DFT results

r2SCAN run on ThLaBa2O6 (#14) finished: D(E_F) with spin-orbit interaction = 0.43 per eV per atom
r2SCAN run on Heusler MnPd2Sb finished: D(E_F) with spin-orbit interaction = 0.33 per eV per atom
r2SCAN run on SnGaAu4 (#12) finished: D(E_F) with spin-orbit interaction = 0.30 per eV per atom
r2SCAN run on Na2TaVSe4 (P-6m2) finished: D(E_F) with spin-orbit interaction = 0.12 per eV per atom
r2SCAN run on BiGa2Hf5 (#140) finished: D(E_F) with spin-orbit interaction = 0.84 per eV per atom
r2SCAN run on SrCaMg2Au4 (R-3m) finished: D(E_F) with spin-orbit interaction = 0.46 per eV per atom
r2SCAN run on Am5LaN6 (#12) finished: D(E_F) with spin-orbit interaction = 1.07 per eV per atom
r2SCAN run on Al4AuPdSr2 (#38) finished: D(E_F) with spin-orbit interaction = 0.42 per eV per atom
r2SCAN run on Ir6TiHf (#123) finished: D(E_F) with spin-orbit interaction = 0.70 per eV per atom, atomization energy per atom with SOC = 6.93 eV/atom
r2SCAN run on ZnAuPtMn (#119) finished: D(E_F) with spin-orbit interaction = 0.24 per eV per atom
r2SCAN run on Ca2PtSn (P21/m) finished: D(E_F) with spin-orbit interaction = 0.37 per eV per atom
r2SCAN run on AuHfSc2N (#123) finished: D(E_F) with spin-orbit interaction = 0.35 per eV per atom
r2SCAN run on SnCo2Y2 (#15) finished: D(E_F) with spin-orbit interaction = 0.45 per eV per atom
r2SCAN run on AlZnAu4 (#15) finished: D(E_F) with spin-orbit interaction = 0.26 per eV per atom
r2SCAN run on Al3Au2Sr2 (#12) finished: D(E_F) with spin-orbit interaction = 0.48 per eV per atom
r2SCAN run on Sn2In2Ag7 (#12) finished: D(E_F) with spin-orbit interaction = 0.33 per eV per atom
r2SCAN run on Au4Lu (#87) finished: D(E_F) with spin-orbit interaction = 0.27 per eV per atom
r2SCAN run on ZnHfSc (#107) finished: D(E_F) with spin-orbit interaction = 0.83 per eV per atom, atomization energy per atom with SOC = 4.03 eV/atom
r2SCAN run on Pb2NaRb3F9 (#164) finished: D(E_F) with spin-orbit interaction = 0.22 per eV per atom
r2SCAN run on Pt4Pd3Mg2 (#12) finished: D(E_F) with spin-orbit interaction = 0.73 per eV per atom
r2SCAN run on Ga3ZnIr4Ca2 (#115) finished: D(E_F) with spin-orbit interaction = 0.37 per eV per atom
r2SCAN+rVV10 run on AuBa2As2 (#12) finished: D(E_F) with spin-orbit interaction = 0.04 per eV per atom
r2SCAN+rVV10 run on CaSb4Te7 (#164) finished: D(E_F) with spin-orbit interaction = 0.003 per eV per atom
r2SCAN run on SnPt4Ca (#216) finished: D(E_F) with spin-orbit interaction = 0.58 per eV per atom
r2SCAN run on BaMgInSn2 (I-4m2) finished: D(E_F) with spin-orbit interaction = 0.37 per eV per atom
r2SCAN run on LaPt5Sn2 (Immm) finished: D(E_F) with spin-orbit interaction = 0.59 per eV per atom
r2SCAN run on Ti3Sb (#59) finished: D(E_F) with spin-orbit interaction = 0.77 per eV per atom
r2SCAN+rVV10 run on Zr3Te4S2 (#156) finished: D(E_F) with spin-orbit interaction = 0.14 per eV per atom
r2SCAN run on InTaRh2 (#47) finished: D(E_F) with spin-orbit interaction = 0.62 per eV per atom
r2SCAN+rVV10 run on Tl3Se2S (#71) finished: D(E_F) with spin-orbit interaction = 0.38 per eV per atom
r2SCAN run on Al3Au4Sc (#166) finished: D(E_F) with spin-orbit interaction = 0.36 per eV per atom
r2SCAN run on SnZnAg2 (#123) finished: D(E_F) with spin-orbit interaction = 0.30 per eV per atom